First-principles data

Crystal, Space group, Case, Theory, Remark, E_f [eV atom⁻¹], experimental value
W3Ta5, P2/m, -, PET-MAD-S 1.6 (machine-learned potential), -, -0.1, -
Sc2Li2Sn, "P4/mbm, tetragonal", -, PBE, -, -0.2, -
MgMnPCl, "R3m, rhombohedral", -, PBE, not the ground state; doubtful: it includes the strain energy of another functional's geometry, -0.6, -
Al3As2Sb, "C222, orthorhombic", -, PBE, -, -0.4, -
Ce3Hg, "I4/mmm, tetragonal", -, PBEsol, -, -0.1, -
LaCuCoGe2, "I-4m2, tetragonal", -, PET-OMat-S (machine-learned potential), -, -0.5, -
Zn4Te2SSe, "C2, monoclinic", C2 ordering, PBE+D4, doubtful: it includes the strain energy of another functional's geometry, -0.6, -
In4Al2B2Sb3As5, "C2, monoclinic", -, r²SCAN, -, -0.1, -
Sn2ZrTiO4S2, "I4mm, tetragonal", -, r²SCAN, doubtful: it includes the strain energy of another functional's geometry, -2.1, -
PbO, -, isolated sheet, r²SCAN, doubtful: it includes the strain energy of another functional's geometry, -1.2, -
BaSc2ZrO6, I-42m, -, SevenNet-l3i5 (machine-learned potential), -, -3.2, -
Pb2GeSiO8, "Pm, monoclinic", -, PBE, doubtful: it includes the strain energy of another functional's geometry, -1.3, -
ordered In0.8Al0.2As, "I-4, tetragonal", -, SevenNet-0 (machine-learned potential), -, -0.3, -
W3Mo4, R3m, -, LDA, doubtful: it includes the strain energy of another functional's geometry, 0.4, -
AuIn2, Fm-3m, -, r²SCAN, -, -0.3, formation enthalpy -18 kcal/mol (298.15 K)
Au2IrV2C5, "Imm2, orthorhombic", -, PBE, -, 0.5, -
Pb2MnFeO6, "P4/mmm, tetragonal", -, r²SCAN, doubtful: it includes the strain energy of another functional's geometry, -1.5, -
GeTe, P63/mmc, -, WC, -, -0.1, GeTe (R3m): formation enthalpy -7.8 kcal/mol (298 K)
NbTiReWS8, "Pmm2, orthorhombic", -, PBE+D3(BJ), -, -1.0, -
Ti2W2CoCu3, "I4mm, tetragonal", -, PBE, -, 0.1, -
Pt4Pd2Si3, Amm2, -, r²SCAN, doubtful: it includes the strain energy of another functional's geometry, -0.6, -
HfTi4V2N7, "R3m, rhombohedral", -, PET-OMat-S (machine-learned potential), -, -1.5, -
In3GaP3Sb, "Pmm2, orthorhombic", -, PBE, doubtful: it includes the strain energy of another functional's geometry, -0.2, -
ordered Zr0.5Ti0.5C, "Pmmn, orthorhombic", -, PBEsol, -, -0.7, -
TaWCN, "Pmm2, orthorhombic", -, PBE, doubtful: it includes the strain energy of another functional's geometry, -0.6, -
Na2MnGe3O9, P63/m, -, PBE+U, -, -2.0, -
ZrTa, "Cmmm, orthorhombic", -, PBE, doubtful: it includes the strain energy of another functional's geometry, 0.2, -
TaSbSe5, I4mm, -, MACE-MPA-0 (machine-learned potential), -, 0.0, -
GeBiSb3Te7, "P3m1, trigonal", -, LDA, -, -0.1, -
HfZrSiO6, P3m1, -, r2SCAN+rVV10, doubtful: it includes the strain energy of another functional's geometry, -3.1, -
Hf4SO7, "P1, triclinic", -, SevenNet-l3i5 (machine-learned potential), -, -3.2, -
ordered Sn0.5Ge0.5Te2, "P-3m1, trigonal", -, r²SCAN, doubtful: it includes the strain energy of another functional's geometry, 0.0, -